Crystal & Symmetry & Case & Theory & Remark & Result \\
\hline
gaseous NbF5(NHMe2) & - & name: (dimethylamine)pentafluoroniobium & ωB97M-V//ωB97X-D3(BJ) & - & contribution of niobium 4d atomic orbitals to the molecular orbital holding the excess electron in the relaxed anion 72 %; contribution of fluorine 2p atomic orbitals to the molecular orbital holding the excess electron in the relaxed anion 19 %; excess-electron orbital weight outside the occupied free-atom shells (relaxed anion) 9 %; root-mean-square radius of the excess electron's orbital at the optimized anion geometry 1.3 angstrom \\
H-terminated Ge(001)-(2×1) except at the reaction site & - & reaction PH2* + H* → PH* + H2(g) (elimination from an adsorbed fragment; the group's H leaves with the other site's H) at neighbouring atoms of two dimers in one row (Ge-PH2 and Ge-H), 2.56 nm² cell & RPBE//r2SCAN+rVV10 & not checked against measurements; a spin crossing wasn't calculated; its electronic state is in doubt; the path's product lies well above the lowest & activation energy of the reverse reaction starting from the adsorbed products 0.12 eV \\
Al$_{8}$SbAs$_{7}$ & F$\bar{4}$3m, No. 216 & Rh on the Al site (Rh$_{Al}$), an ordered alloy, on the 16e site with 3 As + 1 Sb neighbours at a mean 2.49 Å & DD-RSH-CAM & - & nearest-neighbour distance d$_{NN}$ of Rh (neighbour: As), charge -1 2.39 angstrom; Rh displacement from the ideal lattice site, charge state -1 0.28 angstrom \\
Ge DB (three Ge back bonds) with the DB atom replaced by B near the Al$_{2}$O$_{3}$/Ge(001) interface & - & 0.5 Å into the Ge from interface 2, the lower (001) face of Ge against Al2O3 & hybrid DFT (HSE06) & one site in one model; shallow levels aren't counted & stable charge state q for E$_{F}$ = E$_{V}$ (Ge) 0.00 e; stable charge state at the Ge CBM -1 e \\
five-coordinate site of GaF$_{3}$(01$\bar{1}$2) & - & top Ga atom (originally bonded to 5 F) carrying 2 CF3COO (the surface has 2 F fewer), 2.01 nm² cell & r2SCAN+rVV10 & a state may be metastable & q$_{Bader}$(Ga) 2.20 e; summed ligand Bader charge -1.32 e; outward shift of the Ga atom 0.23 angstrom; length of the shortest bond between Ga and a surface atom 1.86 angstrom; number of remaining Ga–surface bonds 4 \\
polar Pca2₁ ZrO$_{2}$ with cation-site fractions of 3.12% Ba and 3.12% Mo & - & stress-free, one quasi-random Zr30BaMoO64 cell, single domain, axis 1 the long one and 3 along the polarization as counted from fluorite & DFT (PBEsol) & not checked against measurements & elastic stiffness C$_{11}$ 292 GPa; elastic stiffness C$_{22}$ 344 GPa; elastic stiffness C$_{33}$ 326 GPa; elastic stiffness C$_{23}$ 121 GPa; elastic stiffness C$_{13}$ 87 GPa; elastic stiffness C$_{12}$ 119 GPa \\
amorphous ZnSnO3 & - & reaction Sn-O + HF → Sn-F + H-O of one molecule with one Sn-O bond, at one 2.05 Å bond picked for a low transition state, with the attacked Sn bonded to 6 O, and the leaving O to 3 Sn at angles of 109° and 144° to the bond & transition-state theory on r2SCAN+rVV10 & not checked against measurements; a learned potential made the glass; the search is unsure in glasses with a metal; rough, as the saddle's unstable mode wasn't resolved; the attacked bond doesn't fully break; the energy may include a settling of the glass; no tunnelling or back reaction & log10 of the reaction rate per bond in s⁻¹ at 400 °C, in equilibrium with the gas at 1 bar 6.0; log10 of the reaction rate per bond in s⁻¹ at 900 °C, in equilibrium with the gas at 1 bar 5.7 \\
a-SiO$_{2}$ with 4.1 surface OH sites per nm² & - & band of the C-H stretch of CH bonded to two C and Hf (5 modes per cell) at the reacting site after the step O-H* + (O)2Hf(C5H5)(NMe2)* → (O)3Hf(C5H5)* + HNMe2 (earlier: HfCp(NMe2)3 binds at O-H and loses NMe2 as HNMe2, then the grafted group loses NMe2 as HNMe2 to another O-H), 1.5 nm² cell & rev-vdW-DF2 & not checked against measurements; one small patch, and a learned potential made the glass; the product may have lower forms & I$_{IR}$ per cell (E ⊥ surface) 0.2 km/mol \\
hexagonal La$_{2}$O$_{3}$ & - & defect pair of Si on the La site and an O self-interstitial (Si$_{La}$–O$_{i}$), charge -1, at a 4-fold site of O, C1 but nearly Cs symmetry & PBEsol at r2SCAN's lattice & the structure may be metastable in r2SCAN & average distance between the defect Si atom and 4 neighboring O atoms 1.675 angstrom \\
InGaZnO4 & P2/m & Li on Zn's site next to N on O's site, with its cations ordered, on the O site with 2 Ga + 2 Zn neighbours at a mean 2.03 Å, net spin 2 μB at charge +2 and 1 μB at charge +1, in a metastable form at charge +2 & DFT (r2SCAN) & one charge is never the lowest (negative U); one charge would lose its carrier to a band; such values missed their lab check & ħΩ (charge +2, +2/+1 configuration coordinate) 19 meV; relaxation energy in charge state +1, from the equilibrium geometry of charge state +2 1.35 eV; Huang–Rhys factor S for relaxation in charge state +1 from the geometry of charge state +2 49; ħΩ (charge +1, +2/+1 configuration coordinate) 24 meV \\
Bi_3 cluster on the clean ZrN(100) surface & - & lowest form found, unreacted with the surface & r2SCAN+rVV10 & this method missed its lab check & energy per atom to break the cluster up completely into isolated adatoms on the surface -0.08 eV; detachment energy of one atom to an isolated adatom 0.08 eV; cohesive energy per atom of the adsorbed cluster, including its bonding to the surface, vs. free atoms (positive = bound) 2.91 eV \\
uptake of one C$_{4}$H$_{6}$O$_{5}$ by aqueous [MoO$_{3}$(OH)]⁻ to form [MoO$_{2}$(C$_{4}$H$_{4}$O$_{5}$)(OH)(H$_{2}$O)]⁻ & - & ligand, in any protonation state: L-malate & DLPNO-CCSD(T)/CBS//B3LYP-D4 plus ωB97M-V/SMD solvation with no outer waters & not checked against measurements, and ωB97M-V/SMD's mean absolute error on binding constants is 9.3 log units & log K$_{eq}$ at 25 °C 2.2 \\
zinc blende AlN with Dy on 25% of the cation sites & - & stress-free, one quasi-random Al36Dy12N48 cell & r2SCAN+rVV10 & - & Bader charge of Al (average) 2.48 e; Bader charge of Dy (average) 1.84 e; Bader charge of N (average) -2.32 e \\
hydroxylated anatase TiO$_{2}$(001) at a terminal OH coverage of 4.7 nm⁻² & - & surface Ti atom (bonded to 5 O, and to O of the adsorbate; 1.6 Å below the adsorbate-free surface's top heavy atom) beside intact adsorbed acetylacetone (enol), coverage 0.78 per nm² & HSE06 ΔSCF on r2SCAN+rVV10 geometries & the real surface's full reconstruction is left out; less sure, as electrons probably drifted into a level that the hole pulls down; less sure for a transition metal in a compound & Ti 2p3/2 relative binding energy (substrate line set to zero) 0.00 eV \\
bare Co(0001) & - & O atom (bonded to 3 Co of the surface) of reacted SOCl2 (split into S (on Co), O (on Co) and 2 × Cl (on Co)), coverage 1.19 per nm² & r2SCAN on r2SCAN+rVV10 geometries & other products may be lower & O Bader charge (ground state) -0.96 e; QTAIM charge of O in the presence of the core hole, including the hole's charge -0.70 e; O local magnetic moment (spin part, ground state) 0.21 μ_B; local spin magnetic moment on O in the core-hole state 0.10 μ_B; number of electrons gained by the adsorbate on core-hole formation from Bader analysis, which overestimates the charge transfer 0.77 \\
bare Ni(111) substrate & - & ordered monolayer of the amine C6H7N (R-NH2 → RNH2*, R = phenyl), 4.81 molecules per nm², 2 per cell & rev-vdW-DF2 & this kind of calculation missed its lab check; such changes were mostly too negative & work function shift relative to the uncoated surface -2.72 eV \\
the gas-phase oxygen transfer NbHCp2 + N2O → NbH(O)Cp2 + N2 & - & - & transition-state theory with Eckart tunneling on PBE0-D3(BJ)//ωB97X-D3(BJ) & the same calculation in ωB97M-V missed its lab check on rates; needs a change of spin, so may be far slower; a far lower saddle may exist; overstated, as the saddle lies below the reactants & log10 k$_{HPL}$ (singlet pathway, T = 100 °C, k in cm³/molecule/s) -9.8; log10 k$_{HPL}$ (singlet pathway, T = 200 °C, k in cm³/molecule/s) -10.6; log10 k$_{HPL}$ (singlet pathway, T = 300 °C, k in cm³/molecule/s) -11.2; log10 k$_{HPL}$ (singlet pathway, T = 400 °C, k in cm³/molecule/s) -11.6 \\
InAl$_{3}$As$_{4}$ (indium aluminum arsenide) & P$\bar{4}$3m, No. 215 & I on the As site (I$_{As}$), an ordered alloy & DFT (r2SCAN) & - & Bader charge of the I atom in charge state +2 -0.75 e; Bader charge of the I atom in charge state +1 -0.71 e; Bader charge of the I atom in charge state 0 -0.82 e \\
wurtzite GaN & - & defect pair of Fe on the Ga site and a Li interstitial (Fe$_{Ga}$–Li$_{i}$), charge 0, Cs symmetry, local vibrational mode: the 4th highest of 6, mostly of atoms other than the defect's Li, in a phonon gap & DFT (r2SCAN) & - & mode kinetic energy fraction on N at 1.88 Å from the defect Li atom (higher value of 2 such neighbors) 0.40; KE(N)/KE(mode) for N at 1.88 Å from defect Li (lower ratio of 2 such atoms) 0.36; mode KE fraction on one Fe (2.34 Å from defect Li) 0.03; mode KE fraction on one Ga (2.34 Å from defect Li) 0.02 \\
fluorinated rutile SnO$_{2}$(110) (9.3 F/nm²) & - & top Sn atom (originally bonded to 5 O and 1 F) carrying 2 dmae (the surface has 2 F fewer; dmae = 2-dimethylaminoethoxide), 1.29 nm² cell & r2SCAN+rVV10 & a ligand is more a radical than an anion; a state may be metastable; its electronic state is in doubt; sensitive to the slab's thickness & q$_{Bader}$(Sn) 2.54 e; summed ligand Bader charge -0.43 e; outward shift of the Sn atom 0.64 angstrom; length of the shortest bond between Sn and a surface atom 2.14 angstrom; number of remaining Sn–surface bonds 4 \\
amorphous In-Zn oxide (In:Zn = 2:1) & - & O atom (neighbours Zn at 1.99 Å (which has 4 O), In at 2.09 Å (6 O), In at 2.11 Å (4 O), In at 2.22 Å (6 O); 3.51 Å from the defect) at an O vacancy (charge 0; the missing O was bonded to 3 In; nearest metals In at 1.7 Å, In at 2.1 Å, In at 3.4 Å, In at 3.6 Å and In at 3.8 Å), 1 eV broadening, energy scale calibrated to ZnO's measured peak & r2SCAN with half a core hole & such values missed their lab check; a learned potential made the glass; it may ionize in a larger cell & E$_{onset}$ (O K-edge, σ = 0.25 Mb) 532.12 eV; intensity-weighted mean energy of the O K-edge absorption (528–548 eV) 538.83 eV; E$_{peak}$ (O K-edge XAS, peak 1 of 2) 535.5 eV; absorption peak position E$_{peak}$ at the O K edge (peak 2 of 2) 539.3 eV \\
adsorbate-free Ir(111) & - & C atom (bonded to O and 3 C) of intact adsorbed tBuOH, coverage 0.98 per nm² & r2SCAN+rVV10 & - & d(C–O) 1.48 angstrom; shortest C–C bond length 1.51 angstrom; maximum bond distance r$_{max}$(C–C) 1.52 angstrom; vertical distance above the highest heavy atom of the adsorbate-free surface 3.4 angstrom \\
beta-Ga2O3 & C2/m & Be on Ga's site next to a vacancy of O, charge +1, on the O site with 3 Ga at 1.84 to 1.94 Å and the Ga site with 4 O at 1.84 to 1.87 Å & DFT (r2SCAN) & - & q$_{Bader}$(O) averaged over 2 atoms 1.9 Å from the defect center -1.43 e; Bader partial charge q on one oxygen atom lying 2.2 Å from the defect center -1.45 e; q$_{Bader}$(Ga) averaged over 2 atoms 3.0 Å from the defect center 1.92 e; q$_{Bader}$(Ga) averaged over 2 atoms 3.1 Å from the defect center 1.94 e; q$_{Bader}$(O) averaged over 2 atoms 3.1 Å from the defect center -1.29 e; Bader partial charge q on one oxygen atom lying 3.7 Å from the defect center -1.30 e \\
Ce-doped polar orthorhombic HfO$_{2}$ (Pca2₁) with Ce on 12.5% of cation sites & - & (111) film at +2% biaxial strain, one quasi-random Hf28Ce4O64 cell, uniform polarization reversal through the tetragonal structure & HSE06 on r2SCAN+rVV10 geometries & - & theoretical energy band gap (at the transition state) 4.0 eV \\
gas-phase protolysis Si(CH3)3(N(CH3)2) + CH3SH → Si(CH3)2(N(CH3)2)(SCH3) + CH4 & - & - & ωB97X-D3(BJ) & - & ΔS$_{rxn}$ at 298 K and 1 bar -26.5 J/(mol K); zero-point energy correction to the reaction enthalpy 4.6 kJ/mol \\
intermediate in the aqueous cleavage of the Si-N bond of Si(NHSiH3)2(NH2)-NH2 (a cluster model of silicon nitride) by H3PO4 with H3O⁺ & - & 3 further explicit waters, etchant at 1 mol/L, its parts already together, associative path; at this point: adduct & B3LYP-D4/C-PCM & - & silicon–nitrogen separation along the bond to the leaving group 2.008 angstrom; Si–O bond distance (new bond) 1.781 angstrom; entering group–reaction centre–leaving group bond angle 176 degrees \\
ZnTe & F-43m & interstitial Pt & r2SCAN+rVV10 & the spin is unsure; a lower state may be missing & unpaired electron number in the q = +1 state 1; unpaired electron number in the q = 0 state 0.0; unpaired electron number in the q = -1 state 1; unpaired electron number in the q = -2 state 0.0; local magnetic moment on the Pt atom in charge state +1, within its PAW sphere 0.18 μ_B; local magnetic moment on the Pt atom in charge state -1, within its PAW sphere 0.17 μ_B \\
Ta$_{2}$O$_{5}$ with an amorphous structure & - & reaction Ta-O + CH3OH → Ta-OCH3 + H-O of one molecule with one Ta-O bond, at one 2.11 Å bond picked as typical, with the attacked Ta bonded to 6 O, and the leaving O to 3 Ta at angles of 104° and 127° to the bond & PBE0-D3(BJ) on r2SCAN+rVV10 geometries & not checked against measurements; a learned potential made the glass; other bonds change too; the search is unsure in glasses with a metal; includes a lasting rearrangement of the glass & pre-reactive complex energy relative to the separated reactants (free molecule and empty glass) 1.48 eV \\
short-circuited TiN(111)/Hf$_{0.5}$Zr$_{0.5}$O$_{2}$(001)/TiN(111) capacitor with a polar Pca2_1 film and Ti-terminated electrodes & - & 8 cation planes thick, ordered alloy, rock-salt TiN strained to fit the film, abrupt single-domain model, polarization counted from cubic fluorite, with Nb in place of the metal of the electrode's first plane at its top interface, polarized away from the top interface, planes counted from the interface that the polarization points away from & r2SCAN+rVV10 & not checked against measurements; the film became distorted at an interface & average Bader charge of the cations in cation plane 7 2.54 e; average Bader charge of the cations in cation plane 8 1.96 e \\
Si(OEt)4 adsorbed on hydroxylated monoclinic HfO2(001), with 7.6 bridging OH per nm² & - & coverage 0.95 per nm², intact & RPBE-D3//r2SCAN+rVV10 & not checked against measurements & adsorption energy, defined as E(adsorbate/surface) − E(surface) − E(free adsorbate) -1.28 eV \\
Ni-Al compound NiAl & Pm$\bar{3}$m, No. 221 & in tension along [210], other stresses relaxed & RPBE & - & tensile Cauchy stress σ at a strain of 15% 10.8 GPa; tensile Cauchy stress σ at a strain of 17.5% 12.1 GPa; tensile Cauchy stress σ at a strain of 20% 13.3 GPa; tensile Cauchy stress σ at a strain of 22.5% 14.8 GPa; tensile Cauchy stress σ at a strain of 25% 16.3 GPa; tensile Cauchy stress σ at a strain of 27.5% 17.8 GPa \\
2H-AlN & - & defect pair of C on the N site and Hf on the Al site (C$_{N}$–Hf$_{Al}$), in its lowest form at each charge & hybrid DFT (HSE06) & not checked against measurements & ΔE$_{f}$ (q = -1, E$_{F}$ = E$_{VBM}$) at a hydrostatic volume change ΔV/V$_{0}$ = -1.5% 270 meV; E$_{form}$(ε$_{biax}$ = -2%) − E$_{form}$(ε$_{biax}$ = 0), (001) plane, q = -1, E$_{F}$ = E$_{V}$ 824 meV; formation enthalpy change of the defect in charge state -1 with uniaxial loading along [100] to -1% strain, preferred orientation, Fermi energy at the valence-band edge 144 meV; formation enthalpy change of the defect in charge state -1 with uniaxial loading along [100] to +1% strain, preferred orientation, Fermi energy at the valence-band edge -158 meV \\